Calculated properties

An In atom (with a share of the trapped electrons; neighbours O at 2.04, 2.10 and 2.30 Å; nearest metal Zn at 2.73 Å; 1.82 Å from the defect) at an O vacancy holding one H (charge -1; as H on metal; the missing O was bonded to 1 In and 2 Zn; nearest metals Zn at 1.6 Å, Zn at 1.8 Å, In at 1.8 Å, In at 2.8 Å and Zn at 2.8 Å) in amorphous oxide with a metal composition of In:Ga:Zn = 1:1:4 was studied in r2SCAN (remark: a learned potential made the glass; metals trap two of the electrons, and in HSE06 such forms are almost never as stable as charge +1), where its gain of s electrons in the atom's sphere (relative to the same atom without the defect) equals 0.12.

Within HSE06, S on O's site next to a vacancy of O in wurtzite ZnO (P63mc) (net spin 0 μB at charge +2 and 1 μB at charge +1, in a metastable form at charge +1) (remark: one charge is never the lowest (negative U)) is found to have a mass-weighted displacement ΔQ between the charge states (+2/+1) of 6.70 amu^½ Å and a largest displacement of an atom between the charge states (+2/+1) of 0.45 Å.